DFT (PBEsol) predicts that LaLuO₃ [Pnma] (+0.8% biaxial strain in the (010) plane) has a hole mass (harmonic mean over directions) of 1.062 m_e, an energy relative to the unstrained cell of 1.395 meV/atom and a mean in-plane stress, positive in tension of 2.100 GPa.
revPBE+D3(BJ) gives MgF₂ [Imma] (started as Imma) an energy of formation of -3.21 eV per atom. Experiment gives MgF2 (P42/mnm) a formation enthalpy of -1120 kJ/mol (298 K).
PET-OMAD-S (machine-learned potential) gives beta-Mo₂N (+3.6% biaxial strain in the (001) plane) an energy relative to the unstrained cell of 43.54 meV/atom and a mean in-plane stress, positive in tension of 15.82 GPa.
DFT (PBEsol) gives B20 MnSi an energy of formation of -0.58 eV per atom. As measured, it has a formation enthalpy of -14.48 kcal/mol (298 K).